Computed values

With DFT-r2SCAN, we obtain for the (010) surface of Sn5BiSe6 (space group C2/m) (18.6 Å film) a density of states within about 0.2 eV of the Fermi energy of 0.277 states/eV per atom.

Calculations on the (100) face of orthorhombic Ta₂VRu₅ (space group No. 55) (5.3 Å thick film) with DFT-r2SCAN yield a density of states within about 0.2 eV of the Fermi energy of 0.789 states/eV per atom.

With DFT-r2SCAN, we obtain for the (100) face of monoclinic Ag₂Te₂Se (space group No. 12) (6.9 Å thick film) a density of states within about 0.2 eV of the Fermi energy of 0.636 states/eV per atom.

Calculations on the (110) face of tetragonal Sc₃RuAg₂ (space group No. 123) (9.2 Å thick film) with DFT-HSE06 yield a density of states within about 0.2 eV of the Fermi energy of 0.633 states/eV per atom.

With BLYP, we obtain for the (010) surface of Ba2N2F (space group C2/c) (4.1 Å film) a density of states within about 0.2 eV of the Fermi energy of 0.440 states/eV per atom.

With DFT-PBEsol, we obtain for a (100) film of MoFePtNi (about 7 Å thick) a density of states within about 0.2 eV of the Fermi energy of 1.033 states/eV per atom, a spin polarisation near the Fermi level of -16.00 % and a maximum site-projected spin moment of 2.666 μB.

With DFT-PBEsol, we obtain for the (010) face of monoclinic Ag₃Cu₄ (space group No. 8) (5.5 Å thick film) a density of states within about 0.2 eV of the Fermi energy of 0.400 states/eV per atom.

Calculations on a (100)-oriented film of SrPd₂P₄ (approximately 10 Å thick, indexed in the unit cell of the ordered structure) with DFT-PBEsol yield a density of states within about 0.2 eV of the Fermi energy of 0.198 states/eV per atom.

With DFT-r2SCAN, we obtain for the (100) face of tetragonal AgCuTl₂Cl₆ (space group No. 139) (13.7 Å thick film) a density of states within about 0.2 eV of the Fermi energy of 0.218 states/eV per atom.

Calculations on the (112̄0) face of hexagonal Hf₄AlC₂Se (space group No. 187) (6.6 Å thick film) with DFT-HSE06 yield a density of states within about 0.2 eV of the Fermi energy of 0.391 states/eV per atom.

With mTASK, we obtain for a sheet of ZrTi3Te8 (space group R-3m) (2 layers) (remark: doubtful) a density of states within about 0.2 eV of the Fermi energy of 0.203 states/eV per atom.

Calculations on a (101̄0)-oriented film of SrMgAg₂Ga₂ (roughly 12 Å in thickness, outermost Ag sites occupied by Au) with DFT-PBEsol (remark: doubtful) yield a density of states within about 0.2 eV of the Fermi energy of 0.509 states/eV per atom.

Calculations on the (100) face of tetragonal BaAu₂AgGa (space group No. 119) (6.7 Å thick film) with r2SCAN+SOC yield a density of states within about 0.2 eV of the Fermi energy of 0.382 states/eV per atom.

Calculations on rhombohedral TaWMo₄Al₂ (space group No. 166) with r2SCAN+SOC yield a density of states within about 0.2 eV of the Fermi energy of 0.827 states/eV per atom.

With DFT-PBEsol, we obtain for Sc2CoAs (space group Amm2) a density of states within about 0.2 eV of the Fermi energy of 0.722 states/eV per atom, an avg. Fermi velocity vF of 2.077 10⁵ m/s, a Hill shear modulus of 56.50 GPa, an E_Hill of 145.1 GPa, a Poisson's ratio (Voigt–Reuss–Hill average) of 0.284 and a polycrystalline P-wave velocity of 5.832 km/s.

Calculations on the (100) face of tetragonal Pt₄Ni₅ (space group No. 139) (7.8 Å thick film) with DFT-r2SCAN yield a density of states within about 0.2 eV of the Fermi energy of 0.842 states/eV per atom, a spin polarisation near the Fermi level of -55.41 % and a maximum site-projected spin moment of 1.043 μB.

With DFT (LDA), we obtain for the (101) face of tetragonal VCo₃Ga₂ (space group No. 123) (10.4 Å thick film) a density of states within about 0.2 eV of the Fermi energy of 0.751 states/eV per atom.

Calculations on the (010) face of orthorhombic Zr₂ZnAl (space group No. 38) (8.4 Å thick film) with r2SCAN+rVV10+SOC yield a density of states within about 0.2 eV of the Fermi energy of 1.036 states/eV per atom.

With DFT-r2SCAN, we obtain for the (100) face of tetragonal Nb₂Au (space group No. 129) (5.0 Å thick film) a density of states within about 0.2 eV of the Fermi energy of 0.713 states/eV per atom.

Calculations on the (101) face of tetragonal CoNi₄Cu (space group No. 123) (9.6 Å thick film) with DFT-HSE06 (remark: doubtful: the cells may be in different spin or electronic states, so their differences needn't come from the stated change) yield a density of states within about 0.2 eV of the Fermi energy of 0.308 states/eV per atom, a spin polarisation near the Fermi level of -26.12 % and a maximum site-projected spin moment of 2.180 μB.

Calculations on the (010) face of monoclinic VHf₂NbC₄ (space group No. 12) (6.3 Å thick film) with DFT-r2SCAN yield a density of states within about 0.2 eV of the Fermi energy of 0.330 states/eV per atom.

Calculations on the (010) face of monoclinic Ta₅Mo₃ (space group No. 12) (4.8 Å thick film) with DFT-PBEsol yield a density of states within about 0.2 eV of the Fermi energy of 0.854 states/eV per atom.

With DFT-PBEsol, we obtain for the (100) surface of ScPt2Zn (space group I-4m2) (5.7 Å film) a density of states within about 0.2 eV of the Fermi energy of 0.698 states/eV per atom.

Calculations on the (110) face of tetragonal Au₃Cu₂Ge (space group No. 123) (6.6 Å thick film) with DFT-PBEsol yield a density of states within about 0.2 eV of the Fermi energy of 0.438 states/eV per atom.